Computed values

GaBAs$_2$ (space group No. 160), (11$\bar{2}$0)-oriented surface, 3.7 Å film by LDA => electron affinity 4.15 eV
TiMoS$_4$ (space group No. 187), arsenic-for-sulfur substitution (next to 3 Ti), 1 in 16 by GFN1-xTB (tight binding) (remark: doubtful: it relaxed to a cell whose proportions differ from the given one's by over 8%) => electronic density of states near the Fermi level (within about 0.4 eV) 0.338 states/eV per atom
rock-salt sodium fluoride (space group No. 225), (0 0 1)-oriented surface, 9.4 Å film by PW91 => γ$_{surf}$ 0.27 J/m^2
ZrMoN2 (space group P-6m2), (11-20) surface, 7.4 Å film by LDA => electronic density of states near the Fermi level (within about 0.2 eV) 0.597 states/eV per atom
Co$_4$NiAl$_5$ (space group No. 83), neutral aluminum vacancy defect (8-fold site), 30-atom cell by PBE => average outward movement of the atoms coordinating the defect site -0.010 Å, largest host-atom relaxation distance 0.042 Å
SnSb2Te4, sheet by HSE06 => theoretical largest energy gap near the Fermi level 0.788 eV, theoretical occupied-unoccupied gap 0.788 eV
PtS2 (space group P-3m1), P substituting for S, under -0.8% of biaxial strain in the (0001) plane, 1 in 18 by r²SCAN (remark: doubtful: it includes the strain energy of another functional's geometry) => substitution energy 0.71 eV
NbMo$_5$ (space group No. 65), (0 1 0)-oriented surface, 6.7 Å film by PBEsol => γ$_{surf}$ 3.09 J/m^2
La$_3$PTe$_2$ (space group No. 139), (1 1 0)-oriented surface, 6.3 Å film by PBEsol => workfunction 3.11 eV
vanadium disulfide (VS$_2$) (space group No. 164) by PW91 => electronic density of states near the Fermi level (within about 0.2 eV) 0.686 states/eV per atom, Fermi velocity averaged over the Fermi surface 3.402 10⁵ m/s
aluminum sulfide (Al$_2$S$_3$) (space group No. 9), neutral aluminum vacancy defect (site 2 of 2), 30-atom cell by r²SCAN+D3(BJ)-ATM => total spin magnetic moment of the cell 1 Bohr magnetons, maximum site-projected spin moment 0.215 Bohr magnetons
InGa$_2$As$_3$ (space group No. 44), (1 0 0)-oriented surface, 6.1 Å film by PBE => ionization potential (IP) 4.86 eV